Simulation summary

Calculations on Sr3CoRuO6 (C2/c) with r2SCAN+U shifted to the HSE06 gap yield a long-wavelength refractive index of 2.10, a high-frequency dielectric constant ε∞ of 4.41, a real refractive index (589 nm) of 2.24, an optical birefringence (λ → ∞) of 0.141, a birefringence Δn at 589 nm of 0.250 and an E_onset (direct absorption, α = 1/μm) of 2.25 eV.
Calculations on C3H5F6FeN4O3P (P-1) with r2SCAN+rVV10 shifted to the HSE06 gap yield a long-wavelength refractive index of 1.84, a high-frequency dielectric constant ε∞ of 3.39, a real refractive index (589 nm) of 1.96, an optical birefringence (λ → ∞) of 0.256, a birefringence Δn at 589 nm of 0.358 and an Abbe value of 8.3.